Computed values

[DFT-r2SCAN] CsAg2Ca2F7 (I4/mmm, No. 139): enthalpy of formation = -2.93 eV per atom
[DFT-HSE06] Na2TlPuBr6 (R3, No. 146): calculated band-gap energy = 3.30 eV